{"compound": "uncovered (111) face of rhodium", "system": "surface Rh atom (bonded to H and 9 Rh; level with the adsorbate-free surface's top heavy atom; one of 6 alike) beside reacted SiH3Cl (split into ClSi (on Rh) and 3 × H (on Rh)), surface concentration Γ = 1.01 nm⁻²", "method": "PBEsol ΔSCF on r2SCAN+rVV10 geometries", "remark": "its lab check passed, but had no case like this; other products may be lower", "binding energy of the Rh 3d5/2 photoemission line (zero at the Fermi level, calibrated using one measured line) [eV]": 306.82, "Rh 3d5/2 relative binding energy (substrate line set to zero) [eV]": -0.40}